First-principles data

r2SCAN run on Na₂SO₃ (sodium sulphite) (P-3, #147), neutral missing Na atom (v(Na)) (site 1 of 3), supercell size: 36 atoms, reference: pure elements finished: formation energy E_f = 3.94 eV
r2SCAN run on RbGaPH (P3m1), neutral Rb vacancy, 36-atom cell, from the pure elements finished: formation energy E_f = 2.37 eV
optB88-vdW run on tantalum niobium nitride (TaNb₂N₃) (Imm2, #44), neutral missing N atom (v(N)) (site 2 of 4), supercell size: 24 atoms, reference: pure elements (remark: doubtful: it includes the strain energy of another functional's geometry) finished: formation energy E_f = 5.04 eV
PBEsol+D3 run on indium aluminum arsenide (In₅Al₃As₈) (P222, #16), neutral antisite Al on the In sublattice (Al(In)) (site 4 of 4), supercell size: 32 atoms, reference: pure elements (remark: doubtful: it includes the strain energy of another functional's geometry) finished: formation energy E_f = -0.26 eV
r2SCAN run on Pt7Ag6 (R-3m), neutral Ag-on-Pt antisite (6-fold site), 52-atom cell, Ag-rich (remark: doubtful) finished: formation energy E_f = 0.44 eV
r2SCAN run on HgZn₂S₂Te (P3m1, #156), neutral missing Hg atom (v(Hg)), supercell size: 24 atoms, reference: pure elements (remark: doubtful) finished: formation energy E_f = 1.85 eV
PBEsol run on magnesium aluminum selenide (Mg₃Al₂Se₆) (R3, #146), neutral Al interstitial (Alᵢ), supercell size: 33 atoms, reference: pure elements finished: formation energy E_f = 1.78 eV
r2SCAN run on Ti2Ir2Sn (P4/mbm), neutral Sn vacancy, 30-atom cell, from the pure elements finished: formation energy E_f = 2.25 eV
PBEsol run on RuCuZn₂ intermetallic (C2/m, #12), neutral O interstitial (Oᵢ), supercell size: 36 atoms, reference: pure elements finished: formation energy E_f = -0.24 eV
optB88-vdW run on niobium tin germanide (Nb₅SnGe₂) (Fmmm, #69), neutral Sn interstitial (Snᵢ), supercell size: 32 atoms, reference: pure elements (remark: doubtful: it includes the strain energy of another functional's geometry) finished: formation energy E_f = 5.43 eV
r2SCAN+D3(BJ) run on scandium gallium oxide (Sc₃GaO₆) (Cmc2₁, #36), neutral missing O atom (v(O)) (site 1 of 4), supercell size: 40 atoms, reference: pure elements finished: formation energy E_f = 4.99 eV
r2SCAN+rVV10+SOC run on Hf2TaAu (P4/mmm), neutral Ta-on-Hf antisite, 32-atom cell, from the pure elements (remark: doubtful: it includes the strain energy of another functional's geometry) finished: formation energy E_f = 0.61 eV
rev-vdW-DF2 run on Hf5Al11 (P4mm), neutral H interstitial, 32-atom cell, Hf-rich (remark: doubtful: it includes the strain energy of another functional's geometry) finished: formation energy E_f = 0.20 eV
HSE06 run on calcium nickel silicide (CaNi₃Si₂) (P6/mmm, #191), neutral N interstitial (Nᵢ), supercell size: 36 atoms, reference: pure elements (remark: doubtful: it includes the strain energy of another functional's geometry) finished: formation energy E_f = 0.29 eV
HSE06 run on yttrium scandium indium nitride (YSc₄In₃N₈) (C2/m, #12), neutral missing N atom (v(N)) (next to 1 In and 5 Sc), supercell size: 32 atoms, reference: pure elements (remark: doubtful: it includes the strain energy of another functional's geometry) finished: formation energy E_f = 3.52 eV
r2SCAN run on Zr₃Pt₂AuAl₃ intermetallic (P31m, #157), neutral missing Au atom (v(Au)), supercell size: 54 atoms, reference: pure elements finished: formation energy E_f = 2.72 eV
HSE06+D3(BJ) run on Pt₂S₂SeTe (P3m1, #156), neutral missing S atom (v(S)) (site 4 of 4), supercell size: 36 atoms, reference: pure elements (remark: doubtful: it includes the strain energy of another functional's geometry) finished: formation energy E_f = 1.76 eV
PBEsol run on Hf₂S₃Te, neutral missing S atom (v(S)) (site 1 of 3) in a sheet, supercell size: 36 atoms, reference: pure elements finished: formation energy E_f = 3.56 eV
PET-MAD-S 1.6 (machine-learned potential) run on La2Au4Ga3Si (P-4m2), neutral La-on-Ga antisite (4-fold site), 30-atom cell, from the pure elements finished: formation energy E_f = 1.44 eV
r2SCAN run on CsGeBrI₂ (P1, #1), neutral missing Ge atom (v(Ge)), supercell size: 30 atoms, reference: pure elements (remark: doubtful) finished: formation energy E_f = 1.00 eV
PET-OMat-S (machine-learned potential) run on WMo2VSe8 (P3m1), neutral Se vacancy (site 5 of 8), 36-atom cell, from the pure elements (remark: doubtful: it includes the strain energy of another functional's geometry) finished: formation energy E_f = 2.87 eV
PET-MAD-S 1.6 (machine-learned potential) run on Pd₉ZnBi₂ intermetallic (P4/mmm, #123), neutral antisite Pd on the Bi sublattice (Pd(Bi)), supercell size: 24 atoms, reference: pure elements finished: formation energy E_f = 1.06 eV
HSE06 run on zirconium gold nitride (Zr₄AuN₃) (P6₃/mmc, #194), neutral missing Au atom (v(Au)), supercell size: 48 atoms, reference: pure elements (remark: doubtful: it includes the strain energy of another functional's geometry) finished: formation energy E_f = 2.00 eV
PET-OMat-S (machine-learned potential) run on Zr₄Co₇Ge₃Si₃ (R3m, #160), neutral antisite Si on the Co sublattice (Si(Co)) (6-fold site), supercell size: 34 atoms, reference: pure elements finished: formation energy E_f = 2.02 eV